At the hybrid DFT (HSE06) level, cubic NiBe6O8 (space group Fm-3m) shows a density of 4.056 g/cm³, a ⟨dNN⟩ of 1.813 Å, a unit-cell parameter a of 7.333 Å and an average bond length from Be to its 6 closest atoms of 1.833 Å.

According to optB88-vdW, Br substituting for O (site 3 of 3) in monoclinic NbCsP2O8 (space group C2/m) (site fraction 1/24) has a net magnetic moment of the simulation cell (spin only) of 1 μ_B and a max. atomic spin moment ms of 0.668 μ_B.

According to HSE12, tetragonal Bi2Fe (101) (space group I4/mcm) (d_slab = 10.9 Å) has a net spin moment of 0.97 μ_B/atom.

At the r2SCAN+SOC level, tetragonal Ti2Zr3Mg (110) (space group P4/mmm) (d_slab = 4.3 Å) (remark: doubtful: it includes the strain energy of another functional's geometry) shows an E_surf of 1.44 J/m2.

According to hybrid DFT (HSE06), tetragonal NiYP2 (100) (space group I-4m2) (d_slab = 3.8 Å) (remark: doubtful: it includes the strain energy of another functional's geometry) has an E_surf of 1.24 J/m2.

At the DFT (PBEsol) level, tetragonal Ga5PAs4 (space group I-4m2) (remark: without LO-TO splitting) shows an ω_max(Γ) of 349 cm^-1.

According to DFT (PBEsol), Al substituting for Ni (site 5 of 6) in trigonal Ni6Pt3Co5 (space group P3m1) (Al doping level: 4.17%) has a density of states within about 0.4 eV of the Fermi energy of 1.226 states/eV per atom, a spin polarisation in the vicinity of the Fermi level of -63.14 %, a net magnetic moment of the simulation cell (spin only) of 52.79 μ_B and a max. atomic spin moment ms of 1.863 μ_B.

According to hybrid DFT (HSE06), a (101) thin film of Ga2V6C (thickness ≈ 9 Å, indices referred to the ordered cell, Nb substituted for the outermost V) has a calculated bandgap energy of 0.00 eV.

At the r2SCAN+D3(BJ) level, a neutral Cu vacancy (site 3 of 3) in Ti5Cu3Al2 (space group P3m1) (40-atom cell, from the pure elements) (remark: doubtful: it includes the strain energy of another functional's geometry) shows a formation enthalpy of 1.45 eV.

At the DFT (LDA) level, a neutral Mg vacancy (site 2 of 3) in SrMg6In6 (space group C2/m) (26-atom cell) shows a density of states within about 0.4 eV of the Fermi energy of 0.439 states/eV per atom.

According to optPBE-vdW, rhombohedral Sn6InCu3Au2 (space group R-3) has a density of states within about 0.4 eV of the Fermi energy of 0.389 states/eV per atom.

At the DFT (r2SCAN) level, As substituting for Ge (site 1 of 3) in Sn3Ge3Si10 (space group Cm) (1 in 6) shows a substitution energy E_sub of 0.31 eV.

At the HISS+SOC level, the (11-20) surface of Th2N2S (space group P-3m1) (12.0 Å film) shows an EA of 1.72 eV.

At the vdW-DF-cx level, Ru substituting for Zr in t-zirconium oxide (site fraction 1/16) shows a net magnetic moment of the simulation cell (spin only) of 2 μ_B and a max. atomic spin moment ms of 1.361 μ_B.

Measurements on undoped Se (hexagonal, P3121) find a band gap of 1.74 eV (300 K). At the hybrid DFT (HSE06) level, a Cu substitutional in trigonal elemental selenium (space group P3_121) (Cu doping level: 3.7%) shows a calculated widest gap in the density of states around EF of 0.675 eV and a calculated gap between the highest occupied and lowest unoccupied levels of 0.000 eV.

At the DFT (LDA) level, HfZrTaSe6 (space group Cm) shows a calculated bandgap energy of 0.00 eV.

According to B3LYP, SrYCuSeTe2 (space group Cmcm) has an optical transition energy (median) of 5.688 eV.

According to hybrid DFT (HSE06), the neutral Ti vacancy in tetragonal zinc titanium nitride (space group I-42d) (relative to the pure elements, supercell of 40 atoms) (remark: doubtful: it includes the strain energy of another functional's geometry) has a formation enthalpy of 11.86 eV.

According to hybrid DFT (HSE06), Zn substituting for Li in trigonal Bi2AcLi2K (space group P-3m1) (site fraction 1/8) has a calculated widest gap in the density of states around EF of 0.436 eV and a calculated gap between the highest occupied and lowest unoccupied levels of 0.000 eV.

According to DFT (PBEsol), a neutral Cu-on-Te antisite in orthorhombic CuLaCaSe2Te (space group Cmcm) (relative to the pure elements, supercell of 36 atoms) has a formation enthalpy of 3.73 eV.

According to PET-OMAD-S (machine-learned potential), rhombohedral dilead trioxide (11-20) (space group R-3) (d_slab = 5.8 Å) has an E_surf of 0.60 J/m2.

At the DFT (PBEsol) level, rhombohedral Zn3SrHg4O8 (space group R-3m) shows an electron effective mass of 0.38 m0.

At the DFT (r2SCAN) level, Mn substituting for Mo in hexagonal Al5Mo (space group P6_322) (site fraction 1/6) shows a substitution energy E_sub of 1.33 eV.

According to mBEEF, W substituting for Mo in Chevrel-phase Mo6SrSe8 (site fraction 1/12) (remark: doubtful: it includes the strain energy of another functional's geometry) has a substitution energy E_sub of 0.53 eV.

At the DFT (PBEsol) level, orthorhombic Co5RuMoW (space group Amm2) shows a volume per atom of 11.6 Å³ per atom.

At the DFT (r2SCAN) level, Hg2Mg3STe3Se (space group Pm) shows an E_form of -0.78 eV atom⁻¹.

According to hybrid DFT (HSE06), a neutral In-on-Sc antisite in tetragonal InCo2Sc (space group P4/mmm) (relative to the pure elements, supercell of 32 atoms) (remark: doubtful: it includes the strain energy of another functional's geometry) has a formation enthalpy of 1.35 eV.

At the DFT (r2SCAN) level, tetragonal CrBaS2 (001) (space group P4/nmm) (d_slab = 9.0 Å) shows a work function of 3.06 eV.

According to r2SCAN+rVV10, Sn substituting for Al in Ni4Al (space group C2/m) (1 in 6) has a substitution energy E_sub of 1.14 eV.

At the hybrid DFT (HSE06) level, S substituting for Sb (site 2 of 5) in orthorhombic Ga4In4As3Sb5 (space group Pmm2) (site fraction 1/10) (remark: doubtful: it includes the strain energy of another functional's geometry) shows a substitution energy E_sub of 0.07 eV.

According to DFT (PBEsol), Sc2Co3Si (space group P63/mmc) has a density of states within about 0.4 eV of the Fermi energy of 0.975 states/eV per atom.

According to hybrid DFT (HSE06), monoclinic Al6Cu2IrCo5 (space group Pm) has a density of states within about 0.4 eV of the Fermi energy of 0.309 states/eV per atom, a spin polarisation in the vicinity of the Fermi level of -16.36 % and a max. atomic spin moment ms of 2.084 μ_B.